DFT results

r2SCAN gives a Ga atom (neighbours O at 1.83, 1.84 and 1.95 Å; H at 1.59 Å; nearest metal Ga at 3.04 Å; 1.59 Å from the defect) at an O vacancy holding two H (charge +2; as one H on metal and a hydroxyl; the missing O was bonded to 2 Ga and 1 Zn; nearest metals Ga at 1.8 Å, Zn at 2.0 Å, Ga at 2.7 Å, Zn at 3.1 Å and Zn at 3.6 Å) in amorphous InGaZnO4 of low density (5.24 g/cm³) (remark: such values missed their lab check; a learned potential made the glass) a quadrupole coupling C_Q of ⁷¹Ga of 19.8 MHz and a field-gradient asymmetry η of 0.73.